First-principles data

Crystal	Space group	Method	Result
SnZrReSe6	P3m1	rSCAN	net magnetic moment μ 0.30 Bohr magnetons per atom
ScGe$_2$GaTe$_5$	P3m1, trigonal	rev-vdW-DF2	D$_{calc}$ 5.948 g/cm³; average nearest-neighbor distance ⟨d$_{NN}$⟩ 2.849 Å; lattice parameter a 4.120 Å; c-axis lattice parameter 17.05 Å; average of the 6 shortest interatomic distances from the Ga site 2.959 Å